Task: estimate the LDA result for AlNbPt₂ in P4/mmm.
Answer: D(E) averaged from about 0.2 eV below to about 0.2 eV above E_F 0.633 states/eV per atom, Fermi-surface average of v_F 4.201 10⁵ m/s, G_VRH 85.90 GPa, modulus of elasticity (Hill average) 230.5 GPa, second-order elastic constant C11 327.9 GPa and second-order elastic constant C12 171.4 GPa

Q: What does PBEsol give for Pd6Au2Mg3Cd in I4mm?
A: The calculated band-gap energy is 0.00 eV.

Q: What does PBEsol give for Mg4GeS2O3 in Cm?
A: The electron effective mass m* is 0.47 m0.

Task: estimate the HSE06 result for Au5Al in Cmmm (remark: without LO-TO splitting).
Answer: highest-frequency Γ mode without LO–TO splitting 183 cm-1

Task: estimate the PBEsol result for CaPtSiGe₂ in I4mm.
Answer: ρ_0λ within the basal plane 15.26 10⁻¹⁶ Ω m², c-axis resistivity–mean free path product 18.16 10⁻¹⁶ Ω m², isotropic Poisson ratio (VRH) 0.350, speed of sound (longitudinal, polycrystalline) 4.448 km/s, speed of sound (shear waves, polycrystal) 2.136 km/s and θ_D from elastic constants 269.1 K

Q: What does PBEsol give for Ag2UO4 in I4/mmm?
A: The calculated smallest direct gap is 1.226 eV.

Q: What does r2SCAN give for CuSbSiTe₄ in I-4?
A: The softest optical mode frequency at q = 0 (negative if unstable) is 37.91 cm-1.

Task: estimate the optB88-vdW result for Ti4Ru3Ag in Pmmm.
Answer: D(E) averaged from about 0.2 eV below to about 0.2 eV above E_F 0.665 states/eV per atom

Q: What does PET-MAD-S 1.6+D3(BJ) (machine-learned potential) give for CsLiMgTe₂ in I-4m2 (remark: without LO-TO splitting)?
A: The highest-frequency Γ mode without LO–TO splitting is 319 cm-1.

Q: What does HSE06 give for Sr2CaMgZn2N4 in Amm2?
A: The average distance d_avg from Mg to the 5 nearest atoms is 2.534 Å.

Q: What does PBEsol give for CdHgBe₄S₆ in P3m1?
A: The θ_D from elastic constants is 367.4 K.

Task: estimate the BEEF-vdW result for TaNb₆Ag in Pm-3.
Answer: mean atomic volume 18.4 A^3/atom